Within HSE06 on r²SCAN geometries, an In atom (bonded to 6 O at 2.08 to 2.60 Å) in amorphous In-Ga mixed oxide with a molar In-to-Ga ratio of 3:1 (defect-free quenched configuration #5) (remark: such values missed their lab check, which had only other elements; a learned potential made the glass) is found to have a ¹¹⁵In nuclear quadrupole coupling constant (C_Q) of -229 MHz.

Within HSE06 on r²SCAN+rVV10 geometries, wz-Zn₀.₆₇Mg₀.₃₃O with a cation-site Be concentration of 4.17% (zero stress, single Zn₃₀Mg₁₆Be₂O₄₈ SQS, homogeneous polarization switching via the nonpolar h-BN-like phase) is found to have a theoretical energy band gap (at the transition state) of 3.41 eV.

The Ti_Hf–Hᵢ center in polar orthorhombic hafnium(IV) oxide (Pca2₁) (charge -2, C1 symmetry, atom: the defect's H, with 3 Hf and 5 O as neighbours) was studied in r2SCAN meta-GGA, where its Einstein frequency along the stiffest axis (all other atoms fixed) equals 1568 cm⁻¹, its Einstein wavenumber along the intermediate principal axis (all other atoms fixed) equals 1386 cm⁻¹ and its lowest principal Einstein frequency of the atom with the rest of the lattice held fixed equals 1068 cm⁻¹.

The Co-Co pair (Co on Cu's site) in Cu (Fm-3m) (108-site supercell, 4.38 Å apart, on lattice sites 4.37 Å apart, sharing 2 host neighbours, parallel moments) was studied in r2SCAN meta-GGA (remark: not checked against measurements; a lower filling of the d orbitals may be missing), where its relative energy of the antiferromagnetically aligned configuration with respect to this one equals 0.001 eV.